Crystal	Space group	Case	Method	Remark	Result
AuCo3	No. 221	-	PBE	-	density of states within about 0.4 eV of the Fermi energy 1.112 states/eV per atom; spin polarisation in the vicinity of the Fermi level -74.60 %; Voigt–Reuss–Hill shear modulus 92.48 GPa; polycrystalline Young's modulus (Hill) 237.9 GPa; highest Gamma-point phonon wavenumber of the calculated cell 223.0 cm^-1; largest on-site spin moment 1.803 μ_B
rutile ruthenium dioxide	-	P on the O site, 1 out of 16	PBE	-	density of states within about 0.4 eV of the Fermi energy 0.653 states/eV per atom
MgZnBiSbN4	I-4m2	-	PBE+D3(BJ)	-	density of states within about 0.4 eV of the Fermi energy 0.181 states/eV per atom
WAsI	Pm	-	r2SCAN+rVV10	-	density of states within about 0.4 eV of the Fermi energy 0.445 states/eV per atom
NbTi3N4	No. 123	neutral N-site vacancy (next to 1 Nb and 5 Ti), simulation box of 32 atoms	r²SCAN	-	density of states within about 0.4 eV of the Fermi energy 0.439 states/eV per atom
WNbS2Te2	No. 187	Re on the W site, 1 out of 4	LDA	doubtful: the cells may differ in a second way, such as a distortion that only some of them made, so their differences needn't come from the stated change	density of states within about 0.4 eV of the Fermi energy 0.584 states/eV per atom
GeSi2C2Sn	P3m1	Al substituting for Ge, 1 in 4	PBE	-	density of states within about 0.4 eV of the Fermi energy 0.141 states/eV per atom
BeGeAsP	No. 6	neutral native Ge interstitial, simulation box of 32 atoms	WC	-	density of states within about 0.4 eV of the Fermi energy 0.168 states/eV per atom
Cu2H	No. 12	neutral H-site vacancy, simulation box of 36 atoms	PBE	-	density of states within about 0.4 eV of the Fermi energy 0.191 states/eV per atom
AlGa2N2P	No. 156	Cd on the Al site (3-fold site), 1 out of 6	LDA	-	density of states within about 0.4 eV of the Fermi energy 0.061 states/eV per atom
ordered Sn0.5Ge0.25Si0.25	No. 156	-	PBE	-	density of states within about 0.4 eV of the Fermi energy 0.129 states/eV per atom
Al4Sr	No. 139	-	PBE	-	density of states within about 0.4 eV of the Fermi energy 0.288 states/eV per atom
NiFeB	No. 38	Pt on the Ni site (site 2 of 3), 1 out of 8	r²SCAN	-	density of states within about 0.4 eV of the Fermi energy 0.574 states/eV per atom; spin polarisation in the vicinity of the Fermi level -51.03 %; net spin magnetisation per cell 21.37 μ_B; largest on-site spin moment 2.562 μ_B
AuBe5-type Ni5Zr	-	Y on the Zr site, 1 out of 4	PBE	doubtful	density of states within about 0.4 eV of the Fermi energy 1.204 states/eV per atom; spin polarisation in the vicinity of the Fermi level -23.71 %; net spin magnetisation per cell 3.005 μ_B
WNbSi4	No. 12	-	r²SCAN	-	density of states within about 0.4 eV of the Fermi energy 0.244 states/eV per atom
GeSi8C3	No. 156	neutral Si-site vacancy (site 8 of 8), simulation box of 36 atoms	PBE+D3(BJ)	-	density of states within about 0.4 eV of the Fermi energy 0.186 states/eV per atom